tetragonal ScRhGeAl₄ (P4/mmm) / HSE / calculated band gap: 0.00 eV